Simulation summary

Sc3MoO7 (C2221) by HSE06 => calculated least direct gap 1.60 eV